Computed values

Calculations on Zr2Al (I4/mcm) with LAK (remark: not checked against measurements) yield a total Fermi surface area, summed over both spins of 22.4 Å⁻², a ⟨v_F⟩ of 3.92 ×10⁵ m/s and a N(E_F) of 0.836 states/(eV atom). With r²SCAN-D4/SMD//B3LYP-D4, we obtain for the aqueous reaction HF + H16GeSi9 (SMILES [SiH2]1[SiH]2[SiH2][SiH]3[SiH2][SiH]1[SiH2][SiH]([SiH2]2)[GeH2]3) → H17FGeSi9 (SMILES [F][GeH2][SiH]1[SiH2][SiH]2[SiH2][SiH2][SiH2][SiH]([SiH2]2)[SiH2]1) (undissociated molecules at 1 mol/L in pure water, no explicit solvent) (remark: checked against only a few measurements; the continuum hydrates HF too weakly) a ΔG of reaction (25 °C) of 15.9 kJ/mol. Calculations on a Si atom (in C4H11O3Si; bonded to 3 O, and to O of the surface) of the adsorbed product of the step O-Si(OEt)3* + H2O → O-Si(OH)(OEt)2* + EtOH (earlier: Si(OEt)4 binds at O-H and loses OEt as EtOH) on amorphous SiO2 bearing 4.1 OH groups per square nanometer (coverage 0.69 per nm²) with r²SCAN ΔSCF on r²SCAN+rVV10 geometries (remark: not checked against measurements; one small patch, and a learned potential made the glass; the surface is metastable, as it has a lower form; the product may have lower forms) yield a core-level Si 2p3/2 binding-energy shift (relative to Si bonded to 4 O in gaseous Si(OEt)4) of 0.66 eV, an initial-state part of the Si 2p3/2 shift (relative to Si bonded to 4 O in gaseous Si(OEt)4) of 1.08 eV and a final-state (screening) part of the Si 2p3/2 shift (relative to Si bonded to 4 O in gaseous Si(OEt)4) of -0.42 eV. Calculations on the reaction Ni(iPr-dad)2(g) + 2 SiH3Cl(g) → NiSi(s) + 10/3 CH3CHCH2(g) + SiCl2(g) + 2 CH3CN(g) + 2 HCN(g) + 5 H2(g) (iPr-dad: 1,4-diisopropyl-1,4-diazabutadiene) with rev-vdW-DF2 (remark: this method missed its lab check, putting depositions too far uphill) yield an electronic contribution to the reaction energy of 7.02 eV, a free energy change of the reaction at 200 °C, 1 bar of each gas of -1.90 eV, a free energy change of the reaction at 300 °C, 1 bar of each gas of -3.52 eV and a free energy change of the reaction at 400 °C, 1 bar of each gas of -5.14 eV.